Simulation summary

r²SCAN predicts that the (332) surface of Li4Be3B3 (Im-3m) has a surface energy per unit area of 0.7 J/m2.

r2SCAN+rVV10 gives a (2-1-12)-oriented Bi2Pb3Te6 surface (No. 151) a surface energy per unit area of 0.4 J/m2.